Computed values

formula & case & functional & remark & result \\
\hline
α-cristobalite SiO2(101) with 4.9 single silanols per nm² & reaction O-H* + Si(OEt)4 + H2O → O-Si(OEt)3* + EtOH + H2O (first ligand exchange), 1.63 nm² cell & HSE06-D3(BJ)//r2SCAN+rVV10 & - & computed gap of the thin slab with its surface states (before the step) 7.75 eV; highest occupied level of the slab (before the step, relative to vacuum) -9.20 eV; lowest unoccupied level of the slab (before the step, relative to vacuum) -1.44 eV; computed gap of the thin slab with its surface states (at the transition state) 6.10 eV; computed gap of the thin slab with its surface states (after the step, with any gaseous product gone) 7.15 eV; highest occupied level of the slab (after the step, with any gaseous product gone, relative to vacuum) -7.93 eV \\
m-hafnia & oxygen–hafnium divacancy, 3-fold Hf-coordinated O site, mean distance 2.08 Å, total magnetic moment 0 μB for q = -2 and 1 μB for q = -3, metastable configuration for q = -2 & HISS & this method missed its lab check & transition level above valence band (-2/-3) 5.61 eV; transition level below conduction band (-2/-3) 0.96 eV \\